Relaxed structures from a DFT study of an ordered alloy with Cd on 1 of 8 Ga sites in GaAs (F-43m); neutral Ga7CdAs8 cell of symmetry F-43m, in shear on (111) along [11-2]

They can include metastable forms, forms that only their symmetry keeps from distorting, and reference structures, such as a clean host or a free molecule. Many lattices were held, and may come from another functional.

The crystal with its guest (Ga7CdAs8), relaxed in RPBE with its shear strain held at 38.5% and its other strains free:
{"group": "Cm", "cell": {"a": 13.274, "b": 8.718, "c": 9.15, "beta": 133.04}, "sites": [["As", "2a", 0.2338, 0.5, 0.8571], ["As", "2a", 0.2472, 0, 0.8629], ["As", "2a", 0.2518, 0.5, 0.3681], ["As", "2a", 0.266, 0, 0.3905], ["As", "4b", 0.4995, 0.25, 0.3636], ["As", "4b", 0.4996, 0.2448, 0.8689], ["Cd", "2a", 0.0017, 0, 0.024], ["Ga", "2a", 0, 0.5, 0.9982], ["Ga", "2a", 0.0003, 0.5, 0.5069], ["Ga", "2a", 0.4998, 0.5, 0.5024], ["Ga", "4b", 0.2486, 0.2481, 0.0043], ["Ga", "4b", 0.2519, 0.2519, 0.5082]]}

The crystal with its guest (Ga7CdAs8), relaxed in RPBE with its shear strain held at 42% and its other strains free:
{"group": "Cm", "cell": {"a": 13.185, "b": 8.727, "c": 8.931, "beta": 131.77}, "sites": [["As", "2a", 0.2322, 0.5, 0.8537], ["As", "2a", 0.2459, 0, 0.8599], ["As", "2a", 0.2524, 0.5, 0.3669], ["As", "2a", 0.2676, 0, 0.3911], ["As", "4b", 0.4992, 0.2505, 0.3594], ["As", "4b", 0.4993, 0.2454, 0.8687], ["Cd", "2a", 0.0027, 0, 0.0302], ["Ga", "2a", 0.0006, 0.5, 0.5062], ["Ga", "2a", 0.4998, 0, 0.9998], ["Ga", "2a", 0.4999, 0.5, 0.5034], ["Ga", "4b", 0.248, 0.2479, 0.0054], ["Ga", "4b", 0.2529, 0.2521, 0.5109]]}

The crystal with its guest (Ga7CdAs8), relaxed in RPBE with its shear strain held at 35% and its other strains free:
{"group": "Cm", "cell": {"a": 13.373, "b": 8.702, "c": 9.371, "beta": 134.32}, "sites": [["As", "2a", 0.2348, 0.5, 0.8585], ["As", "2a", 0.2481, 0, 0.8659], ["As", "2a", 0.2516, 0.5, 0.3693], ["As", "2a", 0.2652, 0, 0.39], ["As", "4b", 0.4998, 0.25, 0.3659], ["As", "4b", 0.4999, 0.2441, 0.8701], ["Cd", "2a", 0.0008, 0, 0.0193], ["Ga", "2a", 0.0001, 0.5, 0.9984], ["Ga", "2a", 0.4999, 0, 0.5055], ["Ga", "2a", 0.5, 0.5, 0.5018], ["Ga", "4b", 0.2484, 0.2488, 0.0029], ["Ga", "4b", 0.2517, 0.2514, 0.5067]]}
